NNb4P3 (P-31m, No. 162) was studied in r²SCAN+rVV10, where its density equals 6.76 g/cm³, its energy above competing phases equals 104 meV/atom, its cohesive energy equals 6.41 eV/atom and its states at Fermi level equals 0.20 per eV per atom. Ca3AsP (Pnma) was studied in r2SCAN meta-GGA, where its density equals 2.87 g/cm³, its energy above competing phases equals 14 meV/atom and its cohesive energy equals 3.84 eV/atom. Ag2S3SnZn (P4/nmm, No. 129) was studied in r²SCAN+rVV10, where its density equals 5.52 g/cm³, its energy above competing phases equals 216 meV/atom, its cohesive energy equals 3.25 eV/atom and its states at Fermi level equals 0.08 per eV per atom. InN2Y (R-3m, No. 166) was studied in r²SCAN+rVV10, where its density equals 7.14 g/cm³, its energy above competing phases equals 62 meV/atom and its cohesive energy equals 5.18 eV/atom. GeSn2Sr5 (P4/mbm, No. 127) was studied in r2SCAN meta-GGA, where its density equals 4.28 g/cm³, its energy above competing phases equals 7 meV/atom, its cohesive energy equals 3.16 eV/atom and its states at Fermi level equals 0.16 per eV per atom. GaO6V2 (P21/c, No. 14) was studied in r2SCAN meta-GGA, where its density equals 4.96 g/cm³, its energy above competing phases equals 55 meV/atom and its cohesive energy equals 5.63 eV/atom. CrNiC (Pmc21) was studied in r2SCAN meta-GGA, where its density equals 7.13 g/cm³, its energy above competing phases equals 164 meV/atom, its cohesive energy equals 5.09 eV/atom and its states at Fermi level equals 0.32 per eV per atom. AlHf3N (Cmcm, No. 63) was studied in SCAN, where its density equals 11.69 g/cm³ and its states at Fermi level equals 0.47 per eV per atom. In experiments on AlHf3N (phase not stated), the density is 11.2 g/cm³ (ceramic). Ca4NiO2S5Zn2 (C2/m, No. 12) was studied in r2SCAN meta-GGA, where its density equals 3.40 g/cm³, its energy above competing phases equals 176 meV/atom, its cohesive energy equals 4.40 eV/atom and its states at Fermi level equals 0.24 per eV per atom. RuCu (P2/m) (no spin) was studied in r2SCAN meta-GGA, where its density equals 10.84 g/cm³, its cohesive energy equals 5.04 eV/atom and its states at Fermi level equals 0.61 per eV per atom. Within r²SCAN+rVV10, AsBrO4Te (P21/m, No. 11) is found to have a density of 4.92 g/cm³, an energy above competing phases of 91 meV/atom and a cohesive energy of 3.62 eV/atom. Within r²SCAN+rVV10, SbO(BF4) (P21) is found to have a density of 3.60 g/cm³, an energy above competing phases of 69 meV/atom and a cohesive energy of 4.78 eV/atom. Within r²SCAN+rVV10, BiRh3S6 (R-3m, No. 166) is found to have a density of 6.20 g/cm³, an energy above competing phases of 204 meV/atom, a cohesive energy of 4.24 eV/atom and a states at Fermi level of 0.34 per eV per atom. Within r²SCAN+rVV10, Bi2SeSi2 (P-1, No. 2) is found to have a density of 6.35 g/cm³, an energy above competing phases of 77 meV/atom and a cohesive energy of 3.57 eV/atom. AsRu2 (Pnma, No. 62) was studied in r²SCAN+rVV10, where its density equals 11.12 g/cm³, its cohesive energy equals 5.58 eV/atom and its states at Fermi level equals 0.589 per eV per atom. Within r²SCAN+U, CoMnO2 (Pna21, No. 33) is found to have a density of 4.80 g/cm³ and an energy above competing phases of 17 meV/atom.